Calculated properties

Compound & System & Theory & Remark & Ground-state QTAIM charge of O [e] & Initial-state ΔBE(O 1s) range across like atoms (max − min) [eV] \\
\hline
amorphous HfO$_{2}$ bearing 6.7 OH groups per square nanometer & O atom (bonded to C; one of 2 alike) of intact adsorbed Co(CO)3(NO), surface coverage 0.84 nm⁻² & r2SCAN on r2SCAN+rVV10 geometries & one small patch, and a learned potential made the glass & -1.13 & 0.15 \\